DFT results

1. B3P2Sb (P3m1), (11-20) surface, 10.2 Å film: DFT (LDA) work function 4.81 eV
2. Re1 Si1 (P213, #198), (001) facet, 4.8 Å thick film: r2SCAN+rVV10 work function 4.94 eV
3. CaF2-type NiSi2, (111) facet, 12.4 Å thick film: DFT (LDA) work function 4.65 eV [experiment: NiSi2 (Fm-3m): work function = 5.03 eV]
4. Pb3 S1 Se2 (Immm, #71), (001) facet, 6.4 Å thick film: revTPSS work function 4.44 eV
5. TiCu2 (Cmcm), (001) surface, 10.9 Å film: r2SCAN+rVV10 work function 4.69 eV
6. H4 Hf1 Zr1 (C2/m, #12), (010) facet, 5.3 Å thick film: DFT-PBEsol work function 2.81 eV
7. Au2 Mn1 (I4/mmm, #139), (001) facet, 8.6 Å thick film: DFT-PBEsol work function 4.94 eV
8. As1 P1 Ta2 (P-6m2, #187), (11-20) facet, 10.0 Å thick film: revPBE work function 3.89 eV
9. SnGe (Pmm2), (100) surface, 15.3 Å film, hydrogen-capped: DFT-PBE work function 4.40 eV
10. B1 LuS, (001) facet, 8.0 Å thick film: r2SCAN+D3(BJ)+SOC work function 2.33 eV
11. Ni1 Pd1 Se1 Te1 (P3m1, #156), (11-20) facet, 5.9 Å thick film: DFT-PBE work function 4.75 eV
12. osbornite (TiN), (001) facet, 10.5 Å thick film: DFT-PBE work function 2.86 eV [experiment: TiN (Fm-3m): work function = 3.74 eV]
13. FeB-type TiSi, (001) facet, 9.9 Å thick film: DFT (LDA) work function 4.03 eV
14. Cd1 Zr3, film with its surfaces parallel to the (111) planes, ~8 Å thick, outermost Cd replaced by Tl: DFT-PBEsol work function 4.06 eV
15. Co1 Cu2 (C2/m, #12), (110) facet, 9.4 Å thick film: DFT (r2SCAN) work function 4.19 eV
16. Cd1 Mg3 (Pm-3m, #221), (111) facet, 5.0 Å thick film: DFT-PBE work function 3.82 eV
17. Mo1 Nb1 Se4 (Cm, #8), two-dimensional structure, 1L: DFT-PBE work function 5.49 eV
18. Fe1 Pd1 (P-6m2, #187), (11-20) facet, 6.8 Å thick film: DFT-PBE work function 4.39 eV
19. Si4 Ti1 Zr1 (P2/c, #13), (001) facet, 6.4 Å thick film: vdW-DF-C09 work function 4.09 eV
20. Co1 Ni1 Si4 (P4/mmm, #123), (101) facet, 9.2 Å thick film: revPBE work function 4.89 eV
21. As1 Ni2 Sb1 (P-6m2, #187), (11-20) facet, 7.5 Å thick film: DFT-PBEsol work function 4.80 eV
22. Mo1 Nb2 S4 Se4 Ta1, two-dimensional structure: DFT-PBE work function 5.67 eV
23. V2AlC MAX phase (P63/mmc), (11-20) surface, 7.2 Å film: DFT (r2SCAN) work function 3.81 eV
24. milotaite (PdSbSe), (001) facet, 12.6 Å thick film: DFT-PBE work function 4.69 eV
25. Sc2CO (R-3m), (10-10) surface, 3.7 Å film: DFT-PBEsol work function 3.21 eV
26. As1 Co1 Mn1 (Pmm2, #25), (100) facet, 8.8 Å thick film: DFT-PBEsol work function 4.28 eV
27. MoO2, (100) film, about 9 Å thick, with Se for the outermost O: DFT-PBEsol work function 4.94 eV
28. HfSSe, neutral Hf vacancy in a sheet, under +2.4% of biaxial strain in its plane, 36-atom cell: DFT-PBEsol (remark: doubtful) work function 6.15 eV
29. Cu3Al (Pmmn), (100) surface, 6.4 Å film: DFT-PBE work function 4.72 eV
30. Nb1 Se4 W1 (C2/m, #12), two-dimensional structure, 2 ML: PBE+D3(BJ) work function 5.39 eV
31. Al1 B1 N2, film with its surfaces parallel to the (010) planes, approximately 10 Å thick, indexed in the ordered unit cell, with In on the outermost Al sites: DFT (r2SCAN) work function 4.21 eV
32. MoGeSi (Pmn21), (100) surface, 10.1 Å film: DFT-PBE work function 4.57 eV